At the DFT-HSE06 level, CuGaSiSe4 (#82) shows a computed direct gap Eg^dir of 2.68 eV and a computed fundamental gap including spin–orbit effects of 2.57 eV.
At the DFT-HSE06 level, ordered Ga0.5Al0.5As0.5P0.5 (#160) shows a computed direct gap Eg^dir of 2.14 eV.